compound & space group & system & theory & remark & calculated E_gap [eV] \\
\hline
RuRh & - & (10-11) film, about 9 Å thick ({20-21} on the underlying hexagonal axes) & HISS & - & 0.00 \\
BaRuP & P4/nmm & - & DFT-PBEsol & - & 0.00 \\
CsP2S7V & C2, no. 5 & - & DFT-r2SCAN & - & 0.72 \\
chalcopyrite GeMgSb2 & - & - & DFT-HSE06 & - & 0.94 \\
intermetallic Ta2Mo3 (0001) surface & R-3m, no. 166 & 13.9 Å film & DFT-HSE06 & - & 0.00 \\
intermetallic Ca2Pd2Bi (100) surface & P4/mbm, no. 127 & 11.6 Å film & optB86b-vdW & - & 0.00 \\
niobium telluride (Nb2Te3) & C2/m, no. 12 & - & HSE12 & - & 0.00 \\
intermetallic LiZrRhPb (110) surface & F-43m, no. 216 & 9.2 Å film & DFT-r2SCAN & doubtful: the gap is so narrow that the bands may be crossed or inverted & 0.06 \\